With transition-state theory on rev-vdW-DF2//r2SCAN+rVV10, we obtain for the reaction Cl* + SiH3Cl → H* + SiH2Cl2 on Si0.5Ge0.5(100)-(2×1), with one Cl on each dimer atom (1.22 nm² cell, gas at 10 Pa) (remark: this method missed its lab check on sticking probabilities; one random arrangement of the alloy) an activation energy of the reaction from the adsorbed state, from the local Arrhenius slope at 250 °C of 1.31 eV, a base-10 logarithm of the unimolecular rate constant from the adsorbed state in s⁻¹ at 250 °C of -1.6, a base-10 logarithm of the reverse rate coefficient in s⁻¹ at 250 °C of 1.0 and a log10 of the reactive sticking probability at 250 °C of -15.6.
With transition-state theory on rev-vdW-DF2//r2SCAN+rVV10, we obtain for the reaction Ru(acac)2(CO)2 → C12H13O6Ru* + H* (by C-H scission, with the H going to the surface's N; Ru(acac)2(CO)2 = bis(acetylacetonato)dicarbonylruthenium) at a full inhibitor layer of butanethiol (bound by BuSH → C4H9S* + ½ H2; 5.6 per nm²) on bare (100) face of TiN (A = 1.78 nm², P = 10 Pa) (remark: not checked against measurements; from a constrained structure, not a true saddle; the inhibitors move aside, over an unknown barrier; the reference layer relaxed to a lower form; with estimated vibrations) an activation energy of the reaction from the adsorbed state, from the local Arrhenius slope at 250 °C of 5.36 eV, a base-10 logarithm of the unimolecular rate constant from the adsorbed state in s⁻¹ at 250 °C of -42.0 and a log10 of the reactive sticking probability at 250 °C of -57.9.
Calculations on the reaction Ru(tmm)(CO)3 → Ru(tmm)(CO)2* + CO (Ru(tmm)(CO)3 = tricarbonyl(trimethylenemethane)ruthenium) at a full inhibitor layer of aniline (bound by aniline → C6H6N* + H*; 1.7 per nm²) on bare a-HfO2 (A = 1.19 nm², P = 10 Pa) with transition-state theory on rev-vdW-DF2//r2SCAN+rVV10 (remark: not checked against measurements; an unconfirmed saddle; one patch of a glass that a learned potential made; with estimated vibrations) yield an activation energy of the reaction from the adsorbed state, from the local Arrhenius slope at 250 °C of 1.96 eV, a base-10 logarithm of the unimolecular rate constant from the adsorbed state in s⁻¹ at 250 °C of -6.2, a base-10 logarithm of the reverse rate coefficient in s⁻¹ at 250 °C of 7.1 and a log10 of the reactive sticking probability at 250 °C of -18.7.
With transition-state theory on optB88-vdW//r2SCAN+rVV10, we obtain for the reaction Cl* + MoOCl4 → MoOCl5* (bound by one of its O in the place of that Cl) on α-cristobalite SiO2(101) slab terminated with chlorine at 4.9 atoms/nm² (A = 1.63 nm², P = 10 Pa) (remark: r2SCAN+rVV10 missed its lab check on sticking probabilities; with estimated vibrations) an activation energy of the reaction from the adsorbed state, from the local Arrhenius slope at 250 °C of 1.34 eV, a base-10 logarithm of the unimolecular rate constant from the adsorbed state in s⁻¹ at 250 °C of -1.5, a base-10 logarithm of the reverse rate coefficient in s⁻¹ at 250 °C of 1.4 and a log10(forward TOF / s⁻¹) at 250 °C, without the back reaction of -9.4.
With transition-state theory on optB88-vdW//r2SCAN+rVV10, we obtain for the reaction C4H10O3P* + H2O → BuPO3H2 + OH* at a full inhibitor layer of butylphosphonic acid (bound by BuPO3H2 → PC4H10O3* + ½ H2; 5.4 per nm²) on bare Co(0001) (1.47 nm² cell, gas at 10 Pa) (remark: r2SCAN+rVV10 missed its lab check on layers' densities and losses; a lower path may exist; a structure isn't fully relaxed) an activation energy of the reaction from the adsorbed state, from the local Arrhenius slope at 250 °C of 0.87 eV, a base-10 logarithm of the unimolecular rate constant from the adsorbed state in s⁻¹ at 250 °C of 4.7, a base-10 logarithm of the reverse rate coefficient in s⁻¹ at 250 °C of 9.1 and a log10 of the reactive sticking probability at 250 °C of -13.3.
Calculations on the reaction MoCl5 → MoCl5* (between the inhibitors) at a full inhibitor layer of butanethiol (bound by BuSH → C4H9S* + ½ H2; 5.9 per nm²), less one molecule per cell, on Cu(100) (clean surface) (A = 1.01 nm², P = 10 Pa) with transition-state theory on optB88-vdW//r2SCAN+rVV10 (remark: not checked against measurements; from a constrained structure, not a true saddle; the adsorbed precursor is ionized, so this holds only at about one per cell; the inhibitors move aside, over an unknown barrier; the reference layer relaxed to a lower form; the top may be a constrained point on the way into the layer; with estimated vibrations) yield an activation energy of the reaction from the adsorbed state, from the local Arrhenius slope at 400 °C of 0.50 eV, a base-10 logarithm of the unimolecular rate constant from the adsorbed state in s⁻¹ at 400 °C of 8.4 and a log10(forward TOF / s⁻¹) at 400 °C, without the back reaction of 4.1.
Calculations on the reaction O-H* + RuCp2 → O-Ru(C5H5)* + CpH (RuCp2 = bis(cyclopentadienyl)ruthenium) on hydroxylated rutile SnO2(110), with 4.7 terminal OH and 4.7 bridging OH per nm² (1.29 nm² cell, gas at 10 Pa) with transition-state theory on rev-vdW-DF2//r2SCAN+rVV10 (remark: this method missed its lab check on sticking probabilities; an electron probably moves on adsorption; other bonds change too; sensitive to the slab's thickness) yield an activation energy of the reaction from the adsorbed state, from the local Arrhenius slope at 250 °C of 1.67 eV and a base-10 logarithm of the unimolecular rate constant from the adsorbed state in s⁻¹ at 250 °C of -3.6.
Calculations on the reaction C5H4N* + H2 → pyridine + H* at a full inhibitor layer of pyridine (bound by pyridine → C5H4N* + H*; 3.8 per nm²) on clean C54-TiSi2(001) (A = 1.57 nm², P = 10 Pa) with transition-state theory on optB88-vdW//r2SCAN+rVV10 (remark: r2SCAN+rVV10 missed its lab check on layers' densities and losses; a higher saddle may lie on the way; may be too slow, as its settled product isn't used; other bonds change too; the slab has a lower form) yield an activation energy of the reaction from the adsorbed state, from the local Arrhenius slope at 250 °C of 1.35 eV, a base-10 logarithm of the unimolecular rate constant from the adsorbed state in s⁻¹ at 250 °C of 0.1, a base-10 logarithm of the reverse rate coefficient in s⁻¹ at 250 °C of 5.8 and a log10 of the reactive sticking probability at 250 °C of -16.6.
With transition-state theory on ωB97M-V//r2SCAN+rVV10, we obtain for the reaction RuCp2 → Ru(C5H5)* + C5H5* (RuCp2 = bis(cyclopentadienyl)ruthenium) on amorphous Al2O3 with 7.2 × 10¹⁴ F atoms/cm² (A = 1.11 nm², P = 10 Pa) (remark: r2SCAN+rVV10 missed its lab check on sticking probabilities; a lower path may exist; a structure isn't fully relaxed; one patch of a glass that a learned potential made; the slab has a lower form) an activation energy of the reaction from the adsorbed state, from the local Arrhenius slope at 250 °C of 3.24 eV, a base-10 logarithm of the unimolecular rate constant from the adsorbed state in s⁻¹ at 250 °C of -18.9, a base-10 logarithm of the reverse rate coefficient in s⁻¹ at 250 °C of 7.9 and a log10(forward TOF / s⁻¹) at 250 °C, without the back reaction of -22.3.
With transition-state theory on r2SCAN+rVV10, we obtain for the reaction Ru(tmm)(CO)3 → C7H5O3Ru* + H* (by C-H scission, on the surface's metal atoms; Ru(tmm)(CO)3 = tricarbonyl(trimethylenemethane)ruthenium) on (2×1)-O/W(110) with 1/2 ML of O at 3-fold sites (A = 1.13 nm², P = 10 Pa) (remark: this method missed its lab check on sticking probabilities; a bond of the adsorbed molecule is much longer than in the gas; a lower, reacted state exists; a structure isn't fully relaxed; the saddle may be that of another motion) an activation energy of the reaction from the adsorbed state, from the local Arrhenius slope at 250 °C of 1.18 eV, a log10 of the attempt frequency for reaction from the adsorbed state in s⁻¹ at 250 °C of 14.7 and a base-10 logarithm of the unimolecular rate constant from the adsorbed state in s⁻¹ at 250 °C of 3.3.
Calculations on the reaction Mo(cht)(CO)3 → Mo(cht)(CO)2* + CO* (Mo(cht)(CO)3 = tricarbonyl(cycloheptatriene)molybdenum) at a full inhibitor layer of acetic acid (bound by AcOH → C2H3O* + O* + ½ H2; 3.9 per nm²) on bare Mo(110) (1.54 nm² cell, gas at 10 Pa) with transition-state theory on rev-vdW-DF2//r2SCAN+rVV10 (remark: not checked against measurements; a spectator ligand has slipped on or left its metal; from a constrained structure, not a true saddle; the top may be a constrained point on the way into the layer; with estimated vibrations) yield an activation energy of the reaction from the adsorbed state, from the local Arrhenius slope at 250 °C of 1.13 eV, a base-10 logarithm of the unimolecular rate constant from the adsorbed state in s⁻¹ at 250 °C of -1.2 and a log10(forward TOF / s⁻¹) at 250 °C, without the back reaction of -9.6.
With transition-state theory on r2SCAN+rVV10, we obtain for the reaction N-H* + Rh(acac)3 → N-Rh(acac)2* + Hacac (Rh(acac)3 = tris(acetylacetonato)rhodium) on amorphous Si3N4, surface groups: 4.3 NH2/nm² + 4.3 NH/nm² (A = 2.33 nm², P = 10 Pa) (remark: this method missed its lab check on sticking probabilities; a lower path may exist; its edge-sharing tetrahedra may be unusually reactive; one patch of a glass that a learned potential made; the slab has a lower form) an activation energy of the reaction from the adsorbed state, from the local Arrhenius slope at 250 °C of 1.64 eV, a log10 of the attempt frequency for reaction from the adsorbed state in s⁻¹ at 250 °C of 12.3, a base-10 logarithm of the unimolecular rate constant from the adsorbed state in s⁻¹ at 250 °C of -3.5, a base-10 logarithm of the reverse rate coefficient in s⁻¹ at 250 °C of 7.0 and a log10 of the reactive sticking probability at 250 °C of -13.4.
Calculations on the reaction [C4H9S]* + Ru(tmm)(CO)3 → [C4H9S]Ru(tmm)(CO)2* + CO (Ru(tmm)(CO)3 = tricarbonyl(trimethylenemethane)ruthenium) at a full inhibitor layer of butanethiol (bound by BuSH → C4H9S* + H*; 4.4 per nm²) on bare NiSi(010), in the setting Pnma, whose b is the shortest axis (1.13 nm² cell, gas at 10 Pa) with transition-state theory on rev-vdW-DF2//r2SCAN+rVV10 (remark: not checked against measurements; a higher saddle may lie on the way; from a constrained structure, not a true saddle; the slab has a lower form; with estimated vibrations) yield an activation energy of the reaction from the adsorbed state, from the local Arrhenius slope at 250 °C of 2.84 eV, a base-10 logarithm of the unimolecular rate constant from the adsorbed state in s⁻¹ at 250 °C of -16.5, a base-10 logarithm of the reverse rate coefficient in s⁻¹ at 250 °C of 3.8 and a log10 of the reactive sticking probability at 250 °C of -30.4.
Calculations on the reaction Si-H* + MoCl5 → Si-Cl* + MoHCl4 at a full inhibitor layer of (dimethylamino)trimethylsilane (bound by SiMe3(NMe2) + H* → SiC3H9* + C2H7N; 3.4 per nm²), less one molecule per cell, on Si(100)(2×1) saturated with one OH/H pair per dimer (all OH on one side of the row) (A = 1.18 nm², P = 10 Pa) with transition-state theory on HSE06-D3(BJ)//r2SCAN+rVV10 (remark: not checked against measurements; an electron may have moved between the precursor and the surface; an unconfirmed saddle; its electronic state is in doubt; with estimated vibrations) yield an activation energy of the reaction from the adsorbed state, from the local Arrhenius slope at 400 °C of 1.41 eV and a base-10 logarithm of the unimolecular rate constant from the adsorbed state in s⁻¹ at 400 °C of 1.7.
Calculations on the reaction Ru(Et-chd)* + H2 → Ru(H2)* + Et-chd (with the co-reactant's H-H bond parted) on amorphous Ta2O5 with 4.7 OH per nm², carrying the product of Ru(PhEt)(Et-chd) → RuC8H12* + C8H10* (and then C8H10 leaves to the gas) (1.27 nm² cell, gas at 10 Pa) with transition-state theory on optB88-vdW//r2SCAN+rVV10 (remark: not checked against measurements; a barrierless path may exist; a higher saddle may lie on the way; a lower path may exist; includes a rearrangement of the surface; one patch of a glass that a learned potential made; the precursor's own reaction is doubtful; the slab has a lower form) yield an activation energy of the reaction from the adsorbed state, from the local Arrhenius slope at 250 °C of 1.31 eV and a base-10 logarithm of the unimolecular rate constant from the adsorbed state in s⁻¹ at 250 °C of 0.7.
With transition-state theory on rev-vdW-DF2//r2SCAN+rVV10, we obtain for the reaction CoCp2 → C10H9Co* + H* (by C-H scission; CoCp2 = bis(cyclopentadienyl)cobalt) at a full inhibitor layer of acetic acid (bound by AcOH → C2H3O2* + ½ H2; 7.6 per nm²), less one molecule per cell, on Ru(0001) (clean surface) (A = 1.57 nm², P = 10 Pa) (remark: not checked against measurements; with estimated vibrations) an activation energy of the reaction from the adsorbed state, from the local Arrhenius slope at 250 °C of 2.04 eV, a base-10 logarithm of the unimolecular rate constant from the adsorbed state in s⁻¹ at 250 °C of -7.9, a base-10 logarithm of the reverse rate coefficient in s⁻¹ at 250 °C of 13.0 and a log10 of the reactive sticking probability at 250 °C of -22.5.
With transition-state theory on rev-vdW-DF2//r2SCAN+rVV10, we obtain for the reaction Mo(PhEt)2 → Mo(PhEt)* + PhEt (Mo(PhEt)2 = bis(ethylbenzene)molybdenum) on W native oxide, modeled as a-WO3 with 4.1 OH/nm² (A = 1.46 nm², P = 10 Pa) (remark: this method missed its lab check on sticking probabilities; a lower path may exist; an electron probably moves on adsorption; an upper limit; from a constrained structure, not a true saddle; its electronic state is in doubt; one patch of a glass that a learned potential made; the adsorbed molecule is an ion; with estimated vibrations) an activation energy of the reaction from the adsorbed state, from the local Arrhenius slope at 250 °C of 1.07 eV and a base-10 logarithm of the unimolecular rate constant from the adsorbed state in s⁻¹ at 250 °C of 0.8.
With transition-state theory on r2SCAN+rVV10, we obtain for the reaction Mo(CO)6 → Mo(CO)5* + CO on 2×1-reconstructed Ge(100) with both atoms of each dimer terminated by one H apiece (A = 1.28 nm², P = 10 Pa) (remark: this method missed its lab check on sticking probabilities) an activation energy of the reaction from the adsorbed state, from the local Arrhenius slope at 250 °C of 1.34 eV, a log10 of the attempt frequency for reaction from the adsorbed state in s⁻¹ at 250 °C of 13.7, a base-10 logarithm of the unimolecular rate constant from the adsorbed state in s⁻¹ at 250 °C of 0.7, a base-10 logarithm of the reverse rate coefficient in s⁻¹ at 250 °C of 7.0 and a log10 of the reactive sticking probability at 250 °C of -12.7.
With transition-state theory on rev-vdW-DF2//r2SCAN+rVV10, we obtain for the reaction Ru(tmm)(CO)3 → Ru(tmm)(CO)2* + CO (Ru(tmm)(CO)3 = tricarbonyl(trimethylenemethane)ruthenium) at a full inhibitor layer of 3-hexyne (bound by hexyne + H* → C6H11*; 2.8 per nm²), less one molecule per cell, on wurtzite CoO(0001) with 5.7 bridging OH per nm² (a model of cobalt's native oxide) (1.40 nm² cell, gas at 10 Pa) (remark: not checked against measurements; an unconfirmed saddle; this method nearly closes the oxide's gap; with estimated vibrations) an activation energy of the reaction from the adsorbed state, from the local Arrhenius slope at 250 °C of 1.48 eV, a base-10 logarithm of the unimolecular rate constant from the adsorbed state in s⁻¹ at 250 °C of -1.2, a base-10 logarithm of the reverse rate coefficient in s⁻¹ at 250 °C of 9.0 and a log10 of the reactive sticking probability at 250 °C of -15.3.
With transition-state theory on optB88-vdW//r2SCAN+rVV10, we obtain for the reaction MoO2(acac)* + H2 → MoHO2* + Hacac on amorphous TiO2 with 4.1 OH per nm², carrying the product of O-H* + MoO2(acac)2 → O-MoO2(acac)* + Hacac (1.46 nm² cell, gas at 10 Pa) (remark: not checked against measurements; a higher saddle may lie on the way; one patch of a glass that a learned potential made; the precursor's own reaction is doubtful) an activation energy of the reaction from the adsorbed state, from the local Arrhenius slope at 250 °C of 1.58 eV, a base-10 logarithm of the unimolecular rate constant from the adsorbed state in s⁻¹ at 250 °C of -3.5, a base-10 logarithm of the reverse rate coefficient in s⁻¹ at 250 °C of 7.3 and a log10 of the reactive sticking probability at 250 °C of -18.4.
With transition-state theory on optB88-vdW//r2SCAN+rVV10, we obtain for the reaction O-H* + Mo(PhEt)2 → O-Mo(PhEt)(PhEt·H)* (Mo(PhEt)2 = bis(ethylbenzene)molybdenum) on amorphous Si2N2O (1.7 NH2/nm², 3.4 OH/nm², 3.4 NH/nm²) (A = 1.18 nm², P = 10 Pa) (remark: r2SCAN+rVV10 missed its lab check on sticking probabilities; a higher saddle may lie on the way; a lower path may exist; an unconfirmed saddle; from a constrained structure, not a true saddle; its edge-sharing tetrahedra may be unusually reactive; one patch of a glass that a learned potential made; the slab has a lower form) an activation energy of the reaction from the adsorbed state, from the local Arrhenius slope at 250 °C of 1.21 eV, a base-10 logarithm of the unimolecular rate constant from the adsorbed state in s⁻¹ at 250 °C of 0.2, a base-10 logarithm of the reverse rate coefficient in s⁻¹ at 250 °C of 7.2 and a log10(forward TOF / s⁻¹) at 250 °C, without the back reaction of -4.0.
With transition-state theory on HSE06-D3(BJ)//r2SCAN+rVV10, we obtain for the reaction Ru(tmm)(CO)3 → Ru(tmm)(CO)2* + CO (Ru(tmm)(CO)3 = tricarbonyl(trimethylenemethane)ruthenium) at a full inhibitor layer of aniline (bound by aniline + OH* → C6H6N* + H2O; 2.7 per nm²) on amorphous MoO3, OH coverage 4.1 nm⁻² (native MoOx model) (A = 1.46 nm², P = 10 Pa) (remark: not checked against measurements; from a constrained structure, not a true saddle; one patch of a glass that a learned potential made; with estimated vibrations) an activation energy of the reaction from the adsorbed state, from the local Arrhenius slope at 250 °C of 1.84 eV, a base-10 logarithm of the unimolecular rate constant from the adsorbed state in s⁻¹ at 250 °C of -3.7, a base-10 logarithm of the reverse rate coefficient in s⁻¹ at 250 °C of 7.8 and a log10 of the reactive sticking probability at 250 °C of -14.0.
With transition-state theory on ωB97M-V//r2SCAN+rVV10, we obtain for the reaction O-H* + HfCp(NMe2)3 → O-Hf(C5H5)(NMe2)2* + HNMe2 (HfCp(NMe2)3 = (cyclopentadienyl)tris(dimethylamido)hafnium) on hydroxylated hexagonal La2O3(0001) (10.0 OH/nm²) (A = 1.20 nm², P = 10 Pa) (remark: r2SCAN+rVV10 missed its lab check on sticking probabilities; includes a rearrangement of the surface; the slab has a lower form; the surface has many forms, and lower ones may exist) an activation energy of the reaction from the adsorbed state, from the local Arrhenius slope at 250 °C of 0.29 eV and a base-10 logarithm of the unimolecular rate constant from the adsorbed state in s⁻¹ at 250 °C of 10.7.
With transition-state theory on HSE06-D3(BJ)//r2SCAN+rVV10, we obtain for the reaction O-H* + hexyne → O-(hexyne·H)* (with one of the surface's O pulled off it and onto the C; hexyne = 3-hexyne) on Cu2O(100) with 5.6 bridging OH/nm² (model of native copper oxide) (A = 1.43 nm², P = 10 Pa) (remark: r2SCAN+rVV10 missed its lab check on sticking probabilities; a lower path may exist) an activation energy of the reaction from the adsorbed state, from the local Arrhenius slope at 250 °C of 1.93 eV, a base-10 logarithm of the unimolecular rate constant from the adsorbed state in s⁻¹ at 250 °C of -7.3, a base-10 logarithm of the reverse rate coefficient in s⁻¹ at 250 °C of -11.7 and a log10 of the reactive sticking probability at 250 °C of -16.9.